Formula	Symmetry	System	Functional	Theoretical band gap Eg [eV]
BaCu2Al	P63/mmc	-	HSE06	0.00
Ba2Bi2O2S3	C2/m	-2.25% biaxial strain in the (100) plane	HSE06	2.36
Ca3Al2As4	C2/c	biaxially strained by +2.4% in the (010) plane, cell otherwise fixed	DSH	1.98
GeSi2	P-3m1	at p = 1.5 GPa	LDA+SOC	0.37
MgAgInTe3	Cm	-	HSE03	1.03
Ba2TlInBr5Cl	P1	lattice fixed to that of Sr2TlInBr5Cl	DD-RSH-CAM	4.90
CdSnF6	Fm-3m	at p = 16 GPa	HISS	7.24
Ru2PtAl3	Cmmm	at p = 3 GPa	r2SCAN	0.00
La2NiCu	Amm2	lattice fixed to that of La2PdCu	HSE06	0.00
B2 rhodium aluminide	Pm-3m	(111) biaxial strain, ε = -1%	PBEsol+DMFT	0.00
Pd3HgO6	Cmmm	-	r2SCAN+rVV10	0.15
FrK3Br4	Cmmm	-	HISS+SOC	5.52